Within GGA-PBE, α-zirconium ((10-10) in-plane biaxial strain of -1.5%) (remark: doubtful) is found to have a mean Fermi velocity ⟨v_F⟩ of 2.911 10⁵ m/s. Within PBE+D3(BJ), AuIn (Cmmm) (at 6 GPa) (remark: doubtful) is found to have a mean Fermi velocity ⟨v_F⟩ of 13.30 10⁵ m/s. Within LAK, Ag3Pt (Pm-3m) is found to have a mean Fermi velocity ⟨v_F⟩ of 9.885 10⁵ m/s. Within GGA-PBE, tellurium (Te) (Pm-3m) ((001) in-plane biaxial strain of -2.4%) is found to have a mean Fermi velocity ⟨v_F⟩ of 15.26 10⁵ m/s and an average in-plane stress (tensile positive) of -2.835 GPa. Within PBEsol+SOC, NbMo2 (P-3m1) (remark: doubtful) is found to have a mean Fermi velocity ⟨v_F⟩ of 7.290 10⁵ m/s. CeMg (Pm-3m) (+2.4% [001] uniaxial strain, lateral dimensions fixed) was studied in GGA-PBE, where its mean Fermi velocity ⟨v_F⟩ equals 0.917 10⁵ m/s, its strain energy equals 3.162 meV/atom and its uniaxial stress σ (positive in tension) equals 1.001 GPa. Heusler FeCo2In (Fm-3m) was studied in GGA-PBE, where its mean Fermi velocity ⟨v_F⟩ equals 5.090 10⁵ m/s and its largest on-site spin moment equals 2.816 μ_B. SnGe (Fm-3m) was studied in PW91 (remark: doubtful), where its mean Fermi velocity ⟨v_F⟩ equals 13.39 10⁵ m/s.